First-principles data

crystal	space group	system	method	cell volume per atom [Å³ per atom]
Ni$_{2}$Ru$_{2}$GeSi$_{3}$	Pm, no. 6	-	MACE-MPA-0 (machine-learned potential)	13.4
BiGaSb$_{2}$Se$_{6}$	P1, no. 1	periodic 1/1 multilayer	MACE-MPA-0 (machine-learned potential)	33.1